Sc$_9$B$_3$In$_2$Sn in No. 164 by TPSS (remark: doubtful) -> average DOS within approximately ±0.4 eV of the Fermi level 0.633 states/eV per atom